Crystal, Space group, Case, Theory, Remark, Result
rhombohedral Ge1 I2 La2, "R-3m, no. 166", B atom occupying a Ge lattice site, r2SCAN+rVV10 with HSE06 band edges, -, transition level above valence band (0/-1) 0.65 eV; transition level below conduction band (0/-1) 0.05 eV
hexagonal LaPO4 (10-10) surface, -, "2 O termination above 2 O and La2P2, from the bulk band edges", DFT-HSE06, -, ionization energy 8.4 eV
orthorhombic Co5 Ge3 (110) surface, "Cmmm, no. 65", half a plane of CoGe termination above Co, DFT-r2SCAN, -, surface energy 1.4 J/m2
ZnTe, -, "V migration by the interstitial mechanism, zinc-blende, charge +2, unpaired electrons: 3", RPA+ on HSE06's orbitals, "The search reached its limit of time before it had tried every likely hop, so a lower path is likelier than usual; this method missed its lab check", migration barrier (in all three dimensions) 1.44 eV